First-principles data

Compound, Symmetry, Method, Remark, Result
Fm-3m Au(110) on I-42d ZnSiAs2(101), -, r²SCAN+rVV10 with HSE06 band edges, this method failed a lab check: a barrier's change between two metals on one substrate, n-type SBH 1.28 eV; p-type SBH 0.414 eV
Tl(0001) on SiO2(101) (α-cristobalite structure), -, r²SCAN+rVV10, -, equilibrium interface separation deq 2.82 Å
Bi1 Mg1 Ni2 O6, No. 146, r²SCAN+rVV10, -, E_f -1.48 eV atom⁻¹
CaO (100) grown on AlAs (110), -, r²SCAN+rVV10, -, separation work 0.754 J/m^2; closest atomic contact across the interface 1.83 Å; interface dipole potential step ΔV -2.88 eV
Pt (100) grown on Ag2ZnSiO4 (010), -, r²SCAN+rVV10, -, closest atomic contact across the interface 2.05 Å; interface dipole potential step ΔV 0.326 eV
Fm-3m CaO(100) on P42/mnm MgTa2O6(100), -, r²SCAN+rVV10, -, separation work 0.395 J/m^2; closest atomic contact across the interface 2.61 Å; interface dipole potential step ΔV -0.495 eV
Sc/SiGe (100) interface, -, r²SCAN with HSE06 band edges, -, n-type SBH 0.252 eV; p-type SBH 0.782 eV
rhombohedral Al2O3 (0001) grown on CaCd2Sb2 (0001), -, r²SCAN+rVV10, -, separation work 1.53 J/m^2; closest atomic contact across the interface 2.54 Å; interface dipole potential step ΔV -0.417 eV
LaScO3 (100) grown on SrTiO3 (110), -, r²SCAN+rVV10, -, separation work 2.87 J/m^2; closest atomic contact across the interface 1.97 Å; interface dipole potential step ΔV -0.424 eV
interface between MoOs and amorphous HfO2, -, r²SCAN, a learned potential made the glass; this method failed a lab check: effective work function on HfO₂, "effective gate work function φm,eff 4.03 eV"
HfNI on antimonene, -, r²SCAN+rVV10 with HSE06 band edges, this method failed a lab check: barrier for holes, ΔEv (bottom layer relative to the top layer) 0.417 eV
BeS (111)B/InGaO3 (0001) interface, -, r²SCAN+rVV10 with HSE06 band edges, -, ΔEv (film relative to the substrate) 1.47 eV; ΔEc (film relative to the substrate) 2.25 eV